Formula & Symmetry & Case & Functional & Remark & Result \\
\hline
trigonal Bi5Au3Sb(10-10) & P31m, No. 157 & 11.7 Å film & PBEsol & - & mean distance to the nearest neighbour 2.840 Å; distance between the film's outermost nuclei 10.11 Å; shortest distance between two atoms 2.781 Å \\
hexagonal AlV3C2 & P63/mmc, No. 194 & N at the C position (N_C), 1 in 16 & r2SCAN & - & lattice constant a 2.898 Å; lattice constant c 17.89 Å; mean distance from the doped site to its 6 nearest neighbours 2.034 Å; change in volume per atom -0.208 % \\
rhombohedral BiInRb2Br6 & R3, No. 146 & Sr at the Rb position (SrRb) (site 1 of 2), 1 in 6 & HSE06 & - & net spin moment of the cell 1 μB; largest spin moment on one atom 0.409 μB \\
Pt3S2Se4 & - & isolated sheet & r2SCAN & - & lattice constant a 3.643 Å; lattice constant b 18.93 Å; height between the outermost atoms 2.848 Å \\
monoclinic Al4Au8Y & C2/m, No. 12 & neutral C interstitial (C_i), 26-atom cell, from the pure elements & r2SCAN & - & formation energy 2.97 eV \\
tetragonal Zn5HgTe6 & P-4m2, No. 115 & neutral Te vacancy defect (VTe) (site 2 of 3), 24-atom cell & DD-r2SCANH & - & theoretical widest gap near the Fermi level 1.751 eV; theoretical gap between filled and empty levels 1.751 eV \\
Ni2CuZn5 & I4/mmm & - & r2SCAN & - & density of states within about 0.4 eV of the Fermi level 0.381 states/eV per atom \\
orthorhombic ordered InP0.2As0.2Sb0.6 & Imm2, No. 44 & neutral In vacancy defect (VIn) (site 4 of 5), 30-atom cell, from the pure elements & LDA & doubtful: it includes the strain energy of another functional's geometry & formation energy 3.10 eV \\